Simulation summary

Within HISS, Ni₄Se₃O [I4̄2m] (remark: doubtful: the cell and its end members may not have kept one structure) is found to have an energy relative to the composition-weighted average of NiO and NiSe in their P42/mmc forms of 197.9 meV per atom.